Calculated properties

β-Si₃N₄, silver interstitial, charge -2, spin 1/2, about Cs symmetry, nucleus: N with 3 Si at 1.69 to 1.83 Å, 1.83 Å from the atom with the most spin, mean of 2 alike / r²SCAN on HSE06 geometries (remark: this charge is never the stable one; in a test radical the isotropic part was over 25% off the all-electron value) / ¹⁴N isotropic hyperfine coupling constant: 11.7 MHz / ¹⁴N dipolar HFCC A_dip (A∥ = A_iso + 2A_dip): 1.32 MHz
theta-Al₂O₃, complex of magnesium at the aluminum position and fluorine at the oxygen position, charge -1, spin 1/2, on the O site with 3 Al at a mean 1.83 Å and the Al site with 6 O at a mean 1.93 Å, about C1 symmetry, nucleus: F with 2 Al at 1.85 to 1.89 Å and 1 Mg at 2.14 Å, part of the defect, 1.89 Å from the atom with the most spin / HSE06 (remark: this charge is never the stable one) / Voronoi spin population of the atom: 0.084 electrons / atomic s spin population ρ_s (PAW sphere): 0.011 electrons / p-orbital spin population in the atom's PAW sphere: 0.019 electrons
F_O defect in a-In-Ga-Zn-O with a cation ratio of In:Ga:Zn = 10:1:1, at an O site with original In–O bond lengths of 2.09, 2.15, 2.26 and 2.42 Å / r2SCAN (remark: a learned potential made the glass; not checked against measurements; one site in one model) / Fermi level, counted upwards from the conduction band minimum, at which the ion takes two electrons and parts into a neutral O vacancy and a distant ion (charge +1): 0.91 eV
amorphous In2O3, O atom (bonded to 4 In at 2.14 to 2.27 Å), defect-free, quenched sample 6 / LAK on r²SCAN geometries (remark: such values missed their lab check; a learned potential made the glass) / ¹⁷O quadrupolar coupling constant C_Q: -1.35 MHz
vapor-phase oxidative addition (OA) step MoCl₄ + GeH₄ → MoH(GeH₃)Cl₄ / CCSD(T)//ωB97X-D3(BJ) (remark: the same calculation in ωB97M-V missed its lab check on transition metals' reaction enthalpies) / enthalpy of reaction at 298 K: 98.6 kJ/mol
Si-site P complexed with H in the vicinity of the Si(001)–HfO₂ interface, interface 1 (HfO₂ on the upper Si(001) face), 0.4 Å into the Si / HSE06 (remark: one site in one model; includes a wider rearrangement of the stack; not checked against measurements) / BE vs. interstitial H at depth 7.9 Å in Si (E_F at Si midgap, positive = bound): 0.92 eV / energy cost of moving the bound H to an interstitial site 7.9 Å into the Si when the Fermi level lies at the Si conduction band minimum (CBM): 1.98 eV
second transition state in the aqueous cleavage of the Ge-Ge bond of Ge(OGeH3)2(GeH3)-GeH3 (a cluster model of germanium under its native oxide) by water, 3 further explicit waters, in pure water, associative path; at this point: Ge-Ge breaks / B3LYP-D4/C-PCM / Ge(central)–Ge(leaving) bond length: 3.282 Å / abs(ν_imag): 64 1/cm
amorphous In-Ga-O with In:Ga = 1:5, O atom (bonded to 1 In and 2 Ga; 2.79 Å from the defect) at an O vacancy (charge +2; the missing O was bonded to 3 Ga; nearest metals Ga at 2.2 Å, Ga at 2.6 Å, Ga at 2.9 Å, Ga at 3.1 Å and Ga at 3.1 Å) / r2SCAN (remark: not checked against measurements; a learned potential made the glass; without the cell's charged background, about 0.2 eV higher per unit of positive charge; with the core hole its sign may differ) / initial-state O 1s core-level binding energy shift relative to the O average in the defect-free film: 0.52 eV / initial-state ΔBE(O 1s) vs. the same atom without the defect: 0.34 eV
amorphous InGaZnO_x (In/Ga/Zn molar ratio 3/2/1), O atom (bonded to 1 In, 1 Ga and 1 Zn at 1.81 to 2.18 Å), sample 3, generated by quenching, no defect introduced / LAK on r²SCAN geometries (remark: such values missed their lab check; a learned potential made the glass) / ¹⁷O quadrupolar coupling constant C_Q: 2.46 MHz
amorphous In-Zn-O with In:Zn = 2:1, O atom (bonded to 4 In at 2.05 to 2.23 Å), sample 5, generated by quenching, no defect introduced / r²SCAN with semicore states (remark: such values missed their lab check; a learned potential made the glass) / ¹⁷O quadrupolar coupling constant C_Q: -1.86 MHz
gas-phase protolysis Ir(acac)(cod) + (CH3)2NNH2 → Ir(CH3N(CH3)NH)(cod) + Hacac, Hacac: acetylacetone (enol), acac: acetylacetonate, cod: 1,5-cyclooctadiene / PW6B95-D3(BJ)//ωB97X-D3(BJ) (remark: the same calculation in ωB97M-V missed its lab check on activation energies; the saddle lies below the separated products) / enthalpy barrier at 298 K with respect to the free reactants on the singlet potential energy surface: 73.9 kJ/mol
acetic acid adsorbed on bare Si(111), with adatoms and rest atoms (2×2), adsorbed without dissociation, 0.65/nm² / r²SCAN+rVV10 (remark: at best metastable, as a reacted form is lower in r2SCAN+rVV10; a bond of the surface opens) / shortest adsorbate–surface C–Si distance: 1.97 Å / shortest adsorbate–surface O–Si distance: 1.66 Å / largest change in C-O bond length on adsorption: 0.230 Å / maximum change in C–C bond length upon adsorption: 0.017 Å / largest change in C-H bond length on adsorption: 0.006 Å